amorphous InGaZnO4 quenched at 270 K/ps, Zn atom (neighbours O at 1.93, 1.94, 1.97 and 2.11 Å; nearest metal Ga at 3.08 Å; 2.49 Å from the defect) at interstitial H (charge +1; as a hydroxyl; nearest metals Zn at 2.5 Å, Zn at 2.5 Å, In at 2.7 Å, Ga at 3.0 Å and Ga at 3.0 Å) | r²SCAN (remark: not checked against measurements; a learned potential made the glass; without the cell's charged background, about 0.2 eV higher per unit of positive charge; with the core hole its sign may differ) | initial-state Zn 1s binding-energy shift (relative to its element's mean in the defect-free film): 0.34 eV | initial-state Zn 1s binding-energy shift (relative to the same atom without the defect): 0.62 eV